Simulation summary

DFT (LDA) run on Zr6FeTe2 (P-62m) finished: mean density of states in a window of roughly ±0.4 eV centred on EF = 0.847 states/eV per atom
DFT-PBEsol run on CoNiSi2 (Pmc2_1, orthorhombic), As incorporated on the Si sublattice (next to 4 Co, 2 Ni and 2 Si), 1/16 substitution finished: mean density of states in a window of roughly ±0.4 eV centred on EF = 0.340 states/eV per atom
DFT-PBE run on LiAg3 (Fm-3m) finished: mean density of states in a window of roughly ±0.4 eV centred on EF = 0.284 states/eV per atom, highest Gamma-point phonon wavenumber of the calculated cell = 289.7 cm-1
DFT (LDA) run on SSeTi, isolated sheet finished: mean density of states in a window of roughly ±0.4 eV centred on EF = 0.265 states/eV per atom
DFT-PBE run on As3Mo2P (Cm, monoclinic), Si incorporated on the As sublattice (site 1 of 3), 16.7% Si doping finished: mean density of states in a window of roughly ±0.4 eV centred on EF = 0.334 states/eV per atom
DFT-PBEsol run on C4MoZr3 (C2/m, monoclinic), Sc incorporated on the Zr sublattice (site 2 of 2), 8.33% Sc doping finished: mean density of states in a window of roughly ±0.4 eV centred on EF = 0.317 states/eV per atom
optB86b-vdW run on AgCo4Cu3 (P-6m2, hexagonal) finished: mean density of states in a window of roughly ±0.4 eV centred on EF = 1.039 states/eV per atom, spin polarisation in the vicinity of the Fermi level = -64.98 %, largest single-site spin moment (m_max) = 1.541 Bohr magnetons
RPBE+D3 run on As2BeGe (R3m, rhombohedral) finished: mean density of states in a window of roughly ±0.4 eV centred on EF = 0.067 states/eV per atom
DFT-PBE run on C2GeSi5 (Pmm2, orthorhombic) finished: mean density of states in a window of roughly ±0.4 eV centred on EF = 0.108 states/eV per atom
DFT-r2SCAN run on NiPtSi2 (Pmn2_1, orthorhombic), Co incorporated on the Ni sublattice, 1/8 substitution finished: mean density of states in a window of roughly ±0.4 eV centred on EF = 0.244 states/eV per atom
DFT-PBE run on Al5Ti3 (Pmmm, orthorhombic), neutral Al vacancy defect (site 2 of 4), 32-atom simulation cell finished: mean density of states in a window of roughly ±0.4 eV centred on EF = 0.637 states/eV per atom
DFT-PBEsol run on MoN2W (Pmc2_1, orthorhombic), Sb incorporated on the Mo sublattice, 1/8 substitution finished: mean density of states in a window of roughly ±0.4 eV centred on EF = 0.386 states/eV per atom
SCAN run on Co4Fe5Pd (P4/mmm, tetragonal), Ru incorporated on the Co sublattice (8-fold site), 25% Ru doping (remark: doubtful: it relaxed to a cell whose proportions differ from the given one's by over 8%) finished: mean density of states in a window of roughly ±0.4 eV centred on EF = 0.683 states/eV per atom, spin polarisation in the vicinity of the Fermi level = -35.68 %, cell spin magnetic moment = 22.04 Bohr magnetons, largest single-site spin moment (m_max) = 3.146 Bohr magnetons
DFT-PBE run on CHf2N2Ti (P3m1, trigonal) finished: mean density of states in a window of roughly ±0.4 eV centred on EF = 0.306 states/eV per atom
PBE+D2 run on Co4Fe5Ni (P4/mmm, tetragonal) finished: mean density of states in a window of roughly ±0.4 eV centred on EF = 0.841 states/eV per atom, spin polarisation in the vicinity of the Fermi level = -65.35 %, largest single-site spin moment (m_max) = 2.779 Bohr magnetons
DFT-PBEsol run on Mn5Si3-type Si3Ti5 finished: mean density of states in a window of roughly ±0.4 eV centred on EF = 0.690 states/eV per atom
DFT-PBEsol run on Ba2NbTiO6 (P4/mmm), neutral O vacancy (next to 1 Nb and 1 Ti), 30-atom cell finished: mean density of states in a window of roughly ±0.4 eV centred on EF = 0.308 states/eV per atom
DFT-r2SCAN run on Al5Ta3 (P4/mmm, tetragonal), neutral Al vacancy defect (next to 8 Al and 4 Ta), 32-atom simulation cell finished: mean density of states in a window of roughly ±0.4 eV centred on EF = 0.350 states/eV per atom
DFT (LDA) run on AsGa3Sb2 (P3m1, trigonal), neutral O interstitial, +3% biaxial strain in the (0001) plane (cubic {111}), 24-atom supercell (remark: doubtful) finished: mean density of states in a window of roughly ±0.4 eV centred on EF = 0.055 states/eV per atom
DFT-r2SCAN run on AlCuNi2 (Pmm2, orthorhombic) finished: mean density of states in a window of roughly ±0.4 eV centred on EF = 0.590 states/eV per atom
DFT-PBEsol run on Hg2STe (R3m, rhombohedral) finished: mean density of states in a window of roughly ±0.4 eV centred on EF = 0.081 states/eV per atom
DFT-PBE run on C3Ge2Si3Sn2 (P3m1, trigonal), neutral C-on-Si antisite (site 3 of 3), 30-atom simulation cell finished: mean density of states in a window of roughly ±0.4 eV centred on EF = 0.095 states/eV per atom
DFT-PBEsol run on NbCu2 (Fd-3m) finished: mean density of states in a window of roughly ±0.4 eV centred on EF = 1.288 states/eV per atom
GFN1-xTB (tight binding) run on CGeSi2 (Cm, monoclinic), neutral Si-on-C antisite (site 3 of 3), 36-atom simulation cell finished: mean density of states in a window of roughly ±0.4 eV centred on EF = 0.097 states/eV per atom
DFT-PBEsol run on AlC2GaTi6 (P4/mmm, tetragonal) finished: mean density of states in a window of roughly ±0.4 eV centred on EF = 0.643 states/eV per atom
DFT (LDA) run on fluorite-type NiSi2, Cu incorporated on the Ni sublattice, 1/8 substitution finished: mean density of states in a window of roughly ±0.4 eV centred on EF = 0.299 states/eV per atom
DFT-PBEsol run on Mn3SeTe2 (P-3m1, trigonal), neutral Te-on-Se antisite, 24-atom simulation cell finished: mean density of states in a window of roughly ±0.4 eV centred on EF = 0.746 states/eV per atom, spin polarisation in the vicinity of the Fermi level = -37.47 %, cell spin magnetic moment = 50.23 Bohr magnetons, largest single-site spin moment (m_max) = 3.929 Bohr magnetons
DFT-PBE run on C5GeSi5Sn (Pm, monoclinic) finished: mean density of states in a window of roughly ±0.4 eV centred on EF = 0.081 states/eV per atom, ΔE_mix vs. Pm SnSi5Ge6 and Pm SnSi5C6 = 243.3 meV per atom
DFT-PBEsol run on AgMgSb (I-4m2, tetragonal), Se incorporated on the Sb sublattice, biaxial ε∥ = +1.2% on (001), doping level 1/8 finished: mean density of states in a window of roughly ±0.4 eV centred on EF = 0.183 states/eV per atom
DFT-PBEsol run on BCoNi (Fmmm, orthorhombic) (remark: doubtful: the average over energy may be far from the value at the Fermi level itself, and can even change the other way) finished: mean density of states in a window of roughly ±0.4 eV centred on EF = 0.878 states/eV per atom, spin polarisation in the vicinity of the Fermi level = -17.01 %
DFT (LDA) run on epsilon-H2Zr, O incorporated on the H sublattice, 1/32 substitution finished: mean density of states in a window of roughly ±0.4 eV centred on EF = 0.295 states/eV per atom
DFT-PBE run on CNTi2 (R-3m, rhombohedral) finished: mean density of states in a window of roughly ±0.4 eV centred on EF = 0.308 states/eV per atom